Benchmark for cubic perovskite TlMnCl3

Curie-Weiss temperature
- calculated, r²SCAN+U fit to orders: -188 K
- calculated, r²SCAN linear response: -251 K
- calculated, r²SCAN+U+rVV10 fit to orders: -215 K
- calculated, r²SCAN+U+rVV10: -215 K
- measured: -231 K (powder, fit above 160 K)

Lattice constant a
- calculated, RPBE: 5.165 Å
- calculated, r²SCAN: 5.003 Å
- calculated, PBE0: 5.048 Å
- calculated, LDA: 4.816 Å
- calculated, GGA-PBEsol: 4.911 Å
- calculated, r²SCANh: 5.014 Å
- calculated, r²SCAN+D4: 4.978 Å
- calculated, optB86b-vdW: 4.963 Å
- calculated, PBE+U: 5.105 Å
- calculated, SCAN: 4.981 Å
- calculated, GGA-PBE: 5.038 Å
- calculated, optB88-vdW: 4.987 Å
- calculated, rev-vdW-DF2: 4.97 Å
- calculated, HSE06: 5.052 Å
- measured: 5.02 Å (G0, cubic perovskite, 330 K)
- measured: 5.004 Å (G0, cubic perovskite, 300 K)